Computed values

A substitutional Ni impurity at the vanadium site (Ni_V) in magnesium vanadium oxide MgVO3 [Cmcm] (25% Ni-doped) was studied in MS0, where its cell spin magnetic moment equals 5 μB and its largest local magnetic moment (spin contribution) equals 1.872 μB.
A substitutional Gd impurity at the Sr site (Gd_Sr) in Ruddlesden-Popper distrontium titanate (site fraction 1/10) was studied in r²SCAN (remark: doubtful), where its cell spin magnetic moment equals 6.875 μB and its largest local magnetic moment (spin contribution) equals 6.926 μB.
A neutral C vacancy (3-fold site) in PbC4O4 [I41/amd] (36-atom cell) was studied in PBEsol+SOC, where its cell spin magnetic moment equals 2 μB, its largest local magnetic moment (spin contribution) equals 0.756 μB and its maximum absolute m_orb over all atomic sites equals 0.002 μB.
Within r²SCAN, a substitutional Nb impurity at the In site (Nb_In) in thortveitite-type indium pyrosilicate (site fraction 1/6) is found to have a cell spin magnetic moment of 1.925 μB and a largest local magnetic moment (spin contribution) of 1.432 μB.
The neutral O self-interstitial (O_i) in fluorite plutonia (calculated in a cell of 24 atoms) was studied in TM, where its cell spin magnetic moment equals 30 μB and its largest local magnetic moment (spin contribution) equals 4.081 μB.
Within r2SCAN+D3(BJ), neutral antisite Zn on the Ge sublattice (Zn_Ge) in Ge1 In1 N3 Zn1 [P2_1] (calculated in a cell of 36 atoms) (remark: doubtful: the moment doesn't fit the electron count, so bands are partly filled on this k-mesh) is found to have a cell spin magnetic moment of 1.808 μB and a largest local magnetic moment (spin contribution) of 0.420 μB.
Within DFT-LDA, a substitutional Al impurity at the Po site (Al_Po) in Br6 Cs2 Po1 [Fm-3m] (site fraction 1/4) (remark: doubtful) is found to have a cell spin magnetic moment of 0.000 μB and a largest local magnetic moment (spin contribution) of 0.000 μB.
Mo substituting for Nb in BiNbO4 [C2/c] (1 in 4) was studied in r²SCAN, where its cell spin magnetic moment equals 1 μB.
A neutral Cr vacancy (site 2 of 3) in KCr5Se8 [C2/m] (28-atom cell) was studied in r²SCAN (remark: doubtful: the moment doesn't fit the electron count, so bands are partly filled on this k-mesh), where its cell spin magnetic moment equals 24.2 μB and its largest local magnetic moment (spin contribution) equals 3.075 μB.
Within GGA-PBEsol, Lu substituting for Nb in fergusonite YNbO4 [C2/c] (1 in 4) is found to have a cell spin magnetic moment of 2 μB and a largest local magnetic moment (spin contribution) of 0.447 μB.
Within r²SCAN, a neutral missing As atom (v_As) (site 2 of 6) in ordered Ga0.5Al0.5As [P3m1] (calculated in a cell of 36 atoms) (remark: doubtful: the moment doesn't fit the electron count, so bands are partly filled on this k-mesh) is found to have a cell spin magnetic moment of 0.875 μB and a largest local magnetic moment (spin contribution) of 0.110 μB.
A substitutional Sn impurity at the vanadium site (Sn_V) in inverse trirutile WV2O6 (site fraction 1/8) was studied in HSE12s, where its cell spin magnetic moment equals 15 μB and its largest local magnetic moment (spin contribution) equals 1.690 μB.
Within r²SCAN, a substitutional Ga impurity at the Hg site (Ga_Hg) in magnesium cadmium mercury telluride MgCd2HgTe4 [I-42m] (site fraction 1/4) (remark: doubtful) is found to have a cell spin magnetic moment of 0.500 μB and a largest local magnetic moment (spin contribution) of 0.130 μB.
A substitutional Pt impurity at the Ni site (Pt_Ni) in monoclinic nickel tungsten oxide (site fraction 1/4) was studied in vdW-DF (remark: doubtful: the moment doesn't fit the electron count, so bands are partly filled on this k-mesh), where its cell spin magnetic moment equals 4.425 μB and its largest local magnetic moment (spin contribution) equals 1.427 μB.
Au substituting for Sn in Ruddlesden-Popper Ba2SnO4 [I4/mmm] (1 in 5) was studied in DFT-LDA, where its cell spin magnetic moment equals 0.999 μB and its largest local magnetic moment (spin contribution) equals 0.364 μB.
A substitutional Cd impurity at the Tl site (Cd_Tl) in cesium thallium chloride CsTlCl2 [R3m] (25% Cd-doped) was studied in r2SCAN+SOC, where its cell spin magnetic moment equals 0.998 μB, its largest local magnetic moment (spin contribution) equals 0.321 μB and its maximum absolute m_orb over all atomic sites equals 0.002 μB.
Within r²SCAN, Ni substituting for Co in a sheet of AuCoF6 (1 in 4) (remark: doubtful: two programs disagree under PBEsol) is found to have a cell spin magnetic moment of 13 μB.
Nb substituting for Co in CsCl-type CoSi [Pm-3m] (12.5% Nb) was studied in r2SCAN-L (remark: doubtful), where its cell spin magnetic moment equals 4.097 μB and its largest local magnetic moment (spin contribution) equals 0.761 μB.
A substitutional Cu impurity at the Ge site (Cu_Ge) in Ge1 O8 Zr3 [I-42m] (site fraction 1/4) was studied in r2SCAN+rVV10, where its cell spin magnetic moment equals 3 μB and its largest local magnetic moment (spin contribution) equals 1.087 μB.
Within r²SCAN, a substitutional Pb impurity at the Tl site (Pb_Tl) in thallium zirconium bromide Tl2ZrBr6 [C2/m] (site fraction 1/8) is found to have a cell spin magnetic moment of 1 μB and a largest local magnetic moment (spin contribution) of 0.523 μB.
A substitutional Ba impurity at the Rb site (Ba_Rb) (site 1 of 2) in rubidium indium bismuth bromide Rb2InBiBr6 [R3] (site fraction 1/6) was studied in DFT-LDA (remark: doubtful: the moment doesn't fit the electron count, so bands are partly filled on this k-mesh), where its cell spin magnetic moment equals 0.721 μB and its largest local magnetic moment (spin contribution) equals 0.182 μB.
Within r²SCAN, a substitutional As impurity at the Se site (As_Se) (site 1 of 3) in Ag1 La3 Se7 Si1 [P6_3] (site fraction 1/28) is found to have a cell spin magnetic moment of 1 μB and a largest local magnetic moment (spin contribution) of 0.258 μB.
Within PBEsol+SOC, Mg7BiTe8 [P-4m2] (far pair) (remark: doubtful) is found to have a cell spin magnetic moment of 0.178 μB and a largest local magnetic moment (spin contribution) of 0.022 μB.
Within r²SCAN, a substitutional Te impurity at the I site (Te_I) (1-fold site) in C2 I3 N2 Rb1 [Pmmn] (site fraction 1/12) is found to have a cell spin magnetic moment of 1 μB and a largest local magnetic moment (spin contribution) of 0.195 μB.
A substitutional H impurity at the O site (H_O) (site 4 of 4) in Al2 O5 Si1 [Pnnm] (site fraction 1/20) was studied in r²SCAN, where its cell spin magnetic moment equals 1 μB and its largest local magnetic moment (spin contribution) equals 0.158 μB.
Within GGA-PBEsol, a substitutional F impurity at the O site (F_O) (site 1 of 3) in Li3MnO4 (lithium hypomanganate) [Pmn2_1] (12.5% F-doped) is found to have a cell spin magnetic moment of 5 μB and a largest local magnetic moment (spin contribution) of 2.240 μB.
Within GGA-PBEsol, a substitutional Bi impurity at the S site (Bi_S) in Br5 Cs2 Nb1 S1 [I4mm] (site fraction 1/4) is found to have a cell spin magnetic moment of 1 μB and a largest local magnetic moment (spin contribution) of 0.213 μB.
A substitutional Br impurity at the O site (Br_O) in barium lanthanum ruthenium oxide Ba2LaRuO6 [R-3] (site fraction 1/18) was studied in r²SCAN (remark: not the ground state), where its cell spin magnetic moment equals 8 μB and its largest local magnetic moment (spin contribution) equals 1.739 μB.
Within MGGAC, a substitutional Pb impurity at the Ag site (Pb_Ag) in Ag1 Br1 H3 N1 [P2_1/m] (site fraction 1/8) is found to have a cell spin magnetic moment of 1.002 μB and a largest local magnetic moment (spin contribution) of 0.288 μB.
A substitutional Mn impurity at the Co site (Mn_Co) in cobalt tin fluoride CoSnF6 [R-3] (site fraction 1/4) was studied in r2SCAN+rVV10, where its cell spin magnetic moment equals 14 μB and its largest local magnetic moment (spin contribution) equals 4.411 μB.
Within r2SCAN+rVV10, a neutral missing As atom (v_As) in CsH6AsC2Se2 [C2/c] (calculated in a cell of 48 atoms) is found to have a cell spin magnetic moment of 1 μB and a largest local magnetic moment (spin contribution) of 0.200 μB.
Rh substituting for Mo in 3R-MoS2 [R3m] (1 in 16) was studied in rVV10, where its cell spin magnetic moment equals 3 μB and its largest local magnetic moment (spin contribution) equals 0.608 μB.